Calculations on ZrNiCuSi$_2$(1 0 0) surface in I-4m2 (5.6-Å-thick slab) with HSE06 yield a density of states within about 0.2 eV of the Fermi energy of 0.674 states/eV per atom.
With LDA, we obtain for a thin film exposing the (100) face of MgZrSb (around 11 Å in thickness, indices relative to the ordered structure's axes, outermost Mg exchanged for Zn) a density of states within about 0.2 eV of the Fermi energy of 0.455 states/eV per atom.
Calculations on Ti$_2$NbCo(1 1 0) surface in P4/mmm (6.4-Å-thick slab) with r2SCAN yield a density of states within about 0.2 eV of the Fermi energy of 1.108 states/eV per atom.
Calculations on RhAuSn$_2$(10-10) surface in P-3m1 (10.8-Å-thick slab) with r2SCAN yield a density of states within about 0.2 eV of the Fermi energy of 0.467 states/eV per atom.
With r²SCAN+SOC, we obtain for PtAgCu$_2$(1 1 0) surface in P4/mmm (5.9-Å-thick slab) (remark: doubtful) a density of states within about 0.2 eV of the Fermi energy of 0.385 states/eV per atom.
Calculations on the (100) surface of Zr2Nb in P4/nmm (8.3 Å film) with r2SCAN yield a density of states within about 0.2 eV of the Fermi energy of 1.311 states/eV per atom.
With BEEF-vdW, we obtain for a thin film exposing the (110) face of ScPtAgZn (film thickness ~9 Å) (remark: doubtful) a density of states within about 0.2 eV of the Fermi energy of 0.500 states/eV per atom.
Calculations on MgYPd$_4$Sn$_2$(10-10) surface in R-3m (4.0-Å-thick slab) with HSE06 yield a density of states within about 0.2 eV of the Fermi energy of 0.455 states/eV per atom.
With HSE06, we obtain for NbRh(1 0 1) surface in P4/mmm (9.1-Å-thick slab) a density of states within about 0.2 eV of the Fermi energy of 0.650 states/eV per atom.
With HSE06, we obtain for Ni$_5$GeAs$_2$ in Immm a density of states within about 0.2 eV of the Fermi energy of 0.388 states/eV per atom.
Calculations on Pt$_3$Pd$_2$Ga(0 1 0) surface in C2/m (4.2-Å-thick slab) with r2SCAN yield a density of states within about 0.2 eV of the Fermi energy of 1.536 states/eV per atom.
With PBEsol, we obtain for FePt$_2$Ni$_2$(11-20) surface in R3m (6.6-Å-thick slab) a density of states within about 0.2 eV of the Fermi energy of 1.330 states/eV per atom, a degree of spin polarisation around E$_F$ of -54.42 % and a largest on-site spin moment of 3.050 μB.